Simulation summary

Q: What does HISS+SOC give for SrPdCd$_{4}$ [#187] (in the unit cell of SrPdAg$_{4}$)?
A: The average DOS within approximately ±0.2 eV of the Fermi level is 0.418 states/eV per atom.

Task: estimate the hybrid DFT (HSE06) result for Nb$_{2}$CuSn [#123].
Answer: average DOS within approximately ±0.2 eV of the Fermi level 0.366 states/eV per atom, elastic tensor component C$_{11}$ 184.0 GPa, elastic tensor component C$_{12}$ 186.3 GPa, elastic tensor component C$_{13}$ 111.3 GPa, elastic tensor component C$_{33}$ 250.3 GPa and elastic tensor component C$_{44}$ 105.4 GPa